According to r2SCAN meta-GGA, ZrLaS3 in Cmcm has a B0 of 91 GPa. At the HSE06 hybrid DFT level, NiH2F6 in C2/c shows a computed energy band gap of 5.0 eV. At the r2SCAN+rVV10 level, ScCu2Bi2O4Se2 in I4/mmm shows an electric field gradient (EFG) Vzz at oxygen nuclei of -4.60 ×10²¹ V/m², an asymmetry parameter of the electric field gradient at O of 0.99, an O quadrupolar coupling constant CQ (absolute value) of 2.85 MHz, a highest pure quadrupole resonance frequency of oxygen of 0.754 MHz, an electric field gradient (EFG) Vzz at selenium nuclei of -3.49 ×10²¹ V/m² and an asymmetry parameter of the electric field gradient at Se of 0.00. At the r2SCAN+rVV10 level, C22H24CuN14O6 in P-1 shows an energy above the hull (EAH) of 224 meV/atom, a cohesive energy per atom of 4.88 eV/atom and a crystal density of 1.69 g cm⁻³. According to r2SCAN+U, Ga2InCoO6 in C2/c has an In quadrupolar coupling constant CQ (absolute value) of 119 MHz, a highest pure quadrupole resonance frequency of indium of 19.8 MHz, an electric field gradient (EFG) Vzz at gallium nuclei of -2.87 ×10²¹ V/m², an asymmetry parameter of the electric field gradient at Ga of 0.37, a Ga quadrupolar coupling constant CQ (absolute value) of 11.9 MHz and a highest pure quadrupole resonance frequency of gallium of 6.07 MHz. At the r2SCAN+rVV10 level, Sr4Ba2As3O2 in I4/mmm shows a shear modulus of 23.0 GPa, a Young modulus of 59.3 GPa, a Poisson coefficient of 0.29, a crystal density of 4.73 g cm⁻³, a bulk modulus −V(∂P/∂V) of 46.5 GPa and an elastic anisotropy index Aᵁ of 0.47. According to r2SCAN meta-GGA, ZrNi2Ge in Cmcm has an atomic volume of 14 Å^3/atom. At the r2SCAN+rVV10 level, PaTl2Rb3Se6 in C2/m shows a formation energy per atom of -1.1 eV/atom. At the r2SCAN meta-GGA level, Tl3ScF6 in Fm-3m shows a nearest-neighbour Sc–F distance of 2.01 Å and a nearest-neighbour Tl–F distance of 2.60 Å. According to r2SCAN meta-GGA, Mo5Ta6Si in Immm has a nearest-neighbour Ta–Mo distance of 2.73 Å and a nearest-neighbour Ta–Si distance of 2.80 Å. At the r2SCAN meta-GGA level, Rh2HfSc3 in Pmc2_1 shows a n(Sc 3d) per atom summed over filled states of 1.8, a band center ε_3d − EF of occupied Sc states of -1.76 eV, a n(Hf 5d) per atom summed over filled states of 2.9, a band center ε_5d − EF of occupied Hf states of -2.03 eV, a n(Rh 4d) per atom summed over filled states of 8.4 and a band center ε_4d − EF of occupied Rh states of -2.83 eV. According to r2SCAN meta-GGA, Sn2ZnIr2RhY3 in Amm2 has an interband ε2 averaged over 800–2500 nm of 38.